Computed values

DFT-PBEsol gives the (1 0 0) surface of Mg$_{2}$AgAlS$_{4}$ in I$\bar{4}$2m, tetragonal (d$_{slab}$ = 8.5 Å) a surface energy of 0.90 J/m2. DFT (r2SCAN) gives the (1 0 0) surface of HfNb$_{3}$CN$_{2}$ in Imm2, orthorhombic (d$_{slab}$ = 11.0 Å) a surface energy of 1.85 J/m2. HISS gives the (11$\bar{2}$0) surface of ordered Ba$_{0.5}$Sr$_{0.5}$PdP in P$\bar{3}$m1, trigonal (d$_{slab}$ = 4.1 Å) (remark: doubtful: it includes the strain energy of another functional's geometry) a surface energy of 0.83 J/m2. DFT-PBEsol predicts that the (110) surface of AgCu3 in P4/mmm (11.4 Å film) has a surface energy of 1.49 J/m2. DFT-PBEsol gives the (101) surface of Ru2ZnAl3 in P4/mmm (11.7 Å film) a surface energy of 2.50 J/m2. hybrid DFT (HSE06) predicts that the (0 0 1) surface of Ca$_{2}$AgGaN in P2$_{1}$/m, monoclinic (d$_{slab}$ = 7.4 Å) (remark: doubtful: it includes the strain energy of another functional's geometry) has a surface energy of 0.54 J/m2. MACE-MPA-0 (machine-learned potential) predicts that the (010) surface of Bi2InS4I in C2/m (9.8 Å film) has a surface energy of 0.34 J/m2. DFT (r2SCAN) predicts that the (110) surface of Sc3RuAg2 in P4/mmm (4.6 Å film) has a surface energy of 1.38 J/m2.